DFT results

Within DFT-HSE06, a neutral phosphorus vacancy (V_P) in tetragonal Ba4PSn (P4/mmm) (24-atom simulation cell, with respect to the elemental phases) (remark: doubtful: it includes the strain energy of another functional's geometry) is found to have a defect formation enthalpy ΔHf of 3.38 eV.
Within DFT (LDA), a neutral gold vacancy (V_Au) in cubic AuHf3N (Pm-3m) (40-atom simulation cell, with respect to the elemental phases) (remark: doubtful: it includes the strain energy of another functional's geometry) is found to have a defect formation enthalpy ΔHf of 4.96 eV.
Within vdW-DF-cx, a neutral hydrogen interstitial (H_i) in orthorhombic Hf2Ir5Pt (Pbam) (32-atom simulation cell, with respect to the elemental phases) (remark: doubtful: it includes the strain energy of another functional's geometry) is found to have a defect formation enthalpy ΔHf of 0.15 eV.
A neutral zirconium vacancy (V_Zr) (15-fold site) in monoclinic Ge2PdZr2 (C2/m) (30-atom simulation cell, with respect to the elemental phases) was studied in DFT-PBEsol, where its defect formation enthalpy ΔHf equals 3.63 eV.
A neutral Se-on-Mg antisite in MgSe2 (R-3m) (24-atom cell, Se-rich) was studied in PBEsol+D3 (remark: doubtful: it includes the strain energy of another functional's geometry), where its defect formation enthalpy ΔHf equals 1.50 eV.
A neutral hydrogen interstitial (H_i) in hexagonal AuC2SnZr4 (P-6m2) (32-atom simulation cell, with respect to the elemental phases) was studied in MACE-MPA-0 (machine-learned potential), where its defect formation enthalpy ΔHf equals 0.11 eV.
Neutral zinc on the yttrium site (Zn_Y) (site 3 of 3) in tetragonal IrY5Zn4 (P4/mmm) (40-atom simulation cell, with respect to the elemental phases) was studied in vdW-DF2 (remark: doubtful: it includes the strain energy of another functional's geometry), where its defect formation enthalpy ΔHf equals 1.31 eV.
A neutral titanium vacancy (V_Ti) (site 1 of 2) in rhombohedral CrN5Ti2Zr2 (R3m) (40-atom simulation cell, with respect to the elemental phases) was studied in r2SCAN+rVV10, where its defect formation enthalpy ΔHf equals 3.73 eV.
Within DFT-PBEsol, a neutral oxygen interstitial (O_i) in monoclinic AlInN6Sc4 (P2/m) (24-atom simulation cell, with respect to the elemental phases) is found to have a defect formation enthalpy ΔHf of 0.21 eV.
A neutral tellurium self-interstitial (Te_i) in trigonal CuO6SrTe (P312) (27-atom simulation cell, with respect to the elemental phases) was studied in DFT-PBEsol, where its defect formation enthalpy ΔHf equals -3.08 eV.
A neutral Nb vacancy in Nb2WSi6 (C222) (36-atom cell, from the pure elements) was studied in DFT-r2SCAN, where its defect formation enthalpy ΔHf equals 3.61 eV.
A neutral titanium vacancy (V_Ti) (8-fold site) in tetragonal GeTi2 (P4/nmm) (24-atom supercell, Ti-rich conditions) was studied in DFT-r2SCAN, where its defect formation enthalpy ΔHf equals 1.51 eV.
Within rev-vdW-DF2, a neutral Pt vacancy (site 2 of 4) in HfPt4Se9Te (P3m1) (45-atom cell, from the pure elements) (remark: doubtful: it includes the strain energy of another functional's geometry) is found to have a defect formation enthalpy ΔHf of 2.66 eV.
Within vdW-DF-C09, a neutral Si-on-Mg antisite in MgCu2SiS2Se2 (C2) (32-atom cell, from the pure elements) (remark: doubtful: it includes the strain energy of another functional's geometry) is found to have a defect formation enthalpy ΔHf of 3.54 eV.
Within PET-OMAD-S (machine-learned potential), neutral aluminum on the arsenic site (Al_As) (next to 6 In) in rhombohedral AlAs4In3 (R-3m) (32-atom simulation cell, with respect to the elemental phases) is found to have a defect formation enthalpy ΔHf of 0.81 eV.
Within PET-OMat-S (machine-learned potential), a neutral barium self-interstitial (Ba_i) in tetragonal AuBa2 (I4/mmm) (27-atom supercell, Ba-rich conditions) is found to have a defect formation enthalpy ΔHf of 2.39 eV.
Neutral aluminum on the scandium site (Al_Sc) in hexagonal AlCu3Sc2 (P63/mmc) (36-atom simulation cell, with respect to the elemental phases) was studied in r2SCAN+rVV10 (remark: doubtful: it includes the strain energy of another functional's geometry), where its defect formation enthalpy ΔHf equals 0.30 eV.
A neutral Ga-on-In antisite (site 2 of 3) in In2GaPAs2 (P1) (36-atom cell, from the pure elements) was studied in DFT-r2SCAN, where its defect formation enthalpy ΔHf equals -0.03 eV.
A neutral barium self-interstitial (Ba_i) in trigonal BaO6OsTe (P312) (27-atom simulation cell, with respect to the elemental phases) was studied in SevenNet-0 (machine-learned potential), where its defect formation enthalpy ΔHf equals -2.12 eV.
Within DFT-r2SCAN, a neutral Mg-on-Cd antisite (site 2 of 2) in Mg3Cd2Zn3S8 (Pm) (32-atom cell, from the pure elements) is found to have a defect formation enthalpy ΔHf of -1.76 eV.
Within rSCAN, a neutral tin vacancy (V_Sn) (site 2 of 2) in orthorhombic CaSe4Sn3 (Cmmm) (32-atom simulation cell, with respect to the elemental phases) (remark: doubtful: it includes the strain energy of another functional's geometry) is found to have a defect formation enthalpy ΔHf of 0.79 eV.
Within DFT-PBEsol, a neutral fluorine vacancy (V_F) (site 5 of 6) in triclinic AsF6HK2 (P1) (30-atom simulation cell, with respect to the elemental phases) is found to have a defect formation enthalpy ΔHf of 4.41 eV.
Within DFT-r2SCAN, neutral tellurium on the titanium site (Te_Ti) in monoclinic CsTe2Ti (C2/c) (32-atom simulation cell, with respect to the elemental phases) is found to have a defect formation enthalpy ΔHf of 2.86 eV.
Within DFT-r2SCAN, a neutral gallium vacancy (V_Ga) (site 4 of 6) in trigonal Ga6PSb5 (P3m1) (36-atom simulation cell, with respect to the elemental phases) (remark: doubtful) is found to have a defect formation enthalpy ΔHf of 2.24 eV.
Within DFT-r2SCAN, a neutral zirconium vacancy (V_Zr) in hexagonal Al2PdPtZr2 (P-6m2) (36-atom simulation cell, with respect to the elemental phases) is found to have a defect formation enthalpy ΔHf of 1.86 eV.
Within r2SCAN+D3(BJ)-ATM, neutral antimony on the tin site (Sb_Sn) (next to 11 Ag and 1 Cu) in orthorhombic Ag11CuSbSn3 (Pmm2) (32-atom simulation cell, with respect to the elemental phases) is found to have a defect formation enthalpy ΔHf of 0.10 eV.
Within SevenNet-0 (machine-learned potential), a neutral Ru vacancy (site 3 of 3) in Ru7IrSi8 (Fmmm) (32-atom cell, from the pure elements) is found to have a defect formation enthalpy ΔHf of 1.23 eV.
A neutral tungsten vacancy (V_W) in trigonal C3NbSiW (P3m1) (24-atom simulation cell, with respect to the elemental phases) was studied in DFT-r2SCAN, where its defect formation enthalpy ΔHf equals 2.90 eV.
A neutral Ta vacancy in Ta3Ru (Pm-3n) (32-atom cell, Ta-rich) was studied in PET-OMat-S (machine-learned potential), where its defect formation enthalpy ΔHf equals 2.88 eV.
Within r2SCAN+D3(BJ), a neutral scandium self-interstitial (Sc_i) in rhombohedral LuO6Sc2Y (R3) (40-atom simulation cell, with respect to the elemental phases) is found to have a defect formation enthalpy ΔHf of 3.52 eV.
Neutral platinum on the tungsten site (Pt_W) in rhombohedral Pt5W (R32) (24-atom supercell, Pt-rich conditions) was studied in PET-OMat-S (machine-learned potential), where its defect formation enthalpy ΔHf equals -0.34 eV.
Within DFT-PBEsol, neutral rhodium on the boron site (Rh_B) in hexagonal BRh (P63/mmc) (32-atom supercell, B-rich conditions) is found to have a defect formation enthalpy ΔHf of 5.10 eV.